| Crystal | Symmetry | Method | Remark | Result |
|---|---|---|---|---|
| Na2LiHoCl6 | R3, No. 146 | DFT-HSE06 | 4f levels left out | computed band gap 6.81 eV |
| Y2NbRh5Ga2 | P4/mbm | DFT-r2SCAN | - | absorption of a small sphere in water (400 to 700 nm) 14 μm²/μm³; absorption of a small sphere in water (700 to 1350 nm) 4.8 μm²/μm³ |
| Sc5TeSe4 | Immm, No. 71 | DFT-r2SCAN | - | absorption of a small sphere in water (400 to 700 nm) 33 μm²/μm³; absorption of a small sphere in water (700 to 1350 nm) 12 μm²/μm³ |
| La2Ga3Ge2 | C2/m, No. 12 | DFT-r2SCAN | - | energy of formation -0.69 eV per atom |